First-principles data

- Ga₄GeAs₃ (space group P4̄3m, #215): DFT (r2SCAN) shear modulus G 24 GPa, Young's modulus (Y) 63 GPa